Calculated properties

[HSE06] Nd3Si6N11 in P4bm (remark: 4f levels left out): calculated smallest direct gap = 4.15 eV